Simulation summary

At the LDA on r2SCAN+rVV10 geometries level, a wurtzite-type AlN(0001) capacitor with Ti-terminated TiN(111) electrodes at zero bias (tFE = 6 cation layers, TiN (rock salt) strained to the FE, abrupt interfaces, single domain) (remark: not checked against measurements; the film is so thin that its interfaces distort its middle; sensitive to spin) shows an out-of-plane E-field in the film (negative if depolarizing) of 1.7 MV/cm.

At the r2SCAN+rVV10 level, wurtzite GaN with La on 8.33% of the cation sites ((0001) film at +3% biaxial strain, one quasi-random Ga44La4N48 cell) shows a density ρ of 5.947 g/cm³, an effective polar phonon frequency perpendicular to c of 461 cm^-1 and an effective polar phonon frequency (∥ c) of 455 cm^-1.

According to r2SCAN, an H atom (neighbours Zn at 1.63 Å (which has 3 O), In at 2.10 Å (5 O); nearest O at 2.54 and 2.57 Å) at interstitial H (charge -1; as H on metal; nearest metals Zn at 1.6 Å, In at 2.1 Å, Zn at 2.6 Å, Zn at 2.7 Å and Zn at 3.1 Å) in amorphous In-Ga-Zn oxide (In:Ga:Zn = 3:1:2) (remark: such values missed their lab check, which had only other elements; a learned potential made the glass; usually not the lowest form at this charge) has a nuclear quadrupole coupling constant C_Q of ²H of 0.056 MHz and an asymmetry parameter η of the electric field gradient tensor of 0.27.

At the PBEsol level, polar orthorhombic (Pca21) HfO2 with La on 6.25% of the cation sites, Si on 3.12% of the cation sites and compensating vacancies on 1.56% of the O sites (stress-free, one quasi-random Hf29La2SiO63 cell) (remark: not checked against measurements; a more distorted form of the stress-free polar phase is lower) shows an arithmetic mean of the Voigt and Reuss bulk moduli of 203 GPa and a VRH shear modulus of 93 GPa.

According to r2SCAN, a Zn atom (bonded to 4 O; 3.04 Å from the defect) at interstitial H (charge -1; as H on metal; nearest metals In at 1.8 Å, In at 2.0 Å, Zn at 3.0 Å, Zn at 3.0 Å and Zn at 3.2 Å) in amorphous In-Ga-Zn oxide (In:Ga:Zn = 1:1:4) (remark: not checked against measurements; a learned potential made the glass; usually not the lowest form at this charge; includes a lasting rearrangement of the glass; without the cell's charged background, about 0.2 eV higher per unit of positive charge; with the core hole its sign may differ) has a Zn 1s binding energy shift in the initial-state approximation, relative to the Zn mean in the pristine film of -0.30 eV and a Zn 1s binding energy shift in the initial-state approximation, relative to the same atom without the defect of -0.57 eV.

According to r2SCAN on r2SCAN+rVV10 geometries, a surface O atom (bonded to H and 2 Al, and to Ga of the adsorbate; donating 2 H bonds to O; 0.1 Å above the adsorbate-free surface's top heavy atom) beside intact adsorbed GaEt3 on hydroxylated α-Al₂O₃(0001) surface with 15.3 bridging OH groups per nm² (adsorbed at a surface density of 0.73 × 10¹⁴ per cm²) has a ground-state partial charge on O from Bader analysis of -1.48 e and a final-state Bader charge of O, including the core-hole charge of -0.93 e.

At the LAK + defect scattering theory level, interstitial Zr (Zrᵢ) in AlZr₃ (Pm-3m, No. 221) (remark: not checked against measurements; a host atom left its site as it relaxed) shows a specific residual resistivity (dilute limit) of 67.1 μΩ cm per at.%.

At the r2SCAN level, Mo_Si-V_Si pair in trimolybdenum silicide (Pm-3n, No. 223) (remark: not checked against measurements) shows a migration volume ΔVm of 5.5 Å3, an attempt frequency from Vineyard theory of 230 THz and a magnitude of the imaginary frequency at the saddle point of 2.2 THz.